DFT results

amorphous InGaZnO4 (cooled at 3 K/ps), Zn atom (with a share of the trapped electrons; neighbours O at 1.97, 1.98 and 1.99 Å; nearest metal In at 2.58 Å; 1.99 Å from the defect) at an O vacancy (charge 0; the missing O was bonded to 1 In, 1 Ga and 1 Zn; nearest metals In at 1.7 Å, Zn at 2.0 Å, Ga at 2.1 Å, Zn at 2.8 Å and Ga at 3.1 Å) by r2SCAN (remark: such values missed their lab check; a learned potential made the glass; it may ionize in a larger cell) => quadrupole coupling C_Q of ⁶⁷Zn 11.6 MHz, field-gradient asymmetry η 0.35